Calculated properties

crystal & symmetry & system & theory & result \\
\hline
orthorhombic ZnSnN2 & Pna21 & carriers: holes & HSE06 with spin-orbit coupling where it matters, at 300 K & density of states effective mass of holes calculated with the HSE06 hybrid functional 1.55 m0 \\
Ca$_6$BiO$_8$ & Fm$\bar{3}$m & - & DFT (r2SCAN) & net magnetic moment μ 0.0 Bohr magnetons per atom \\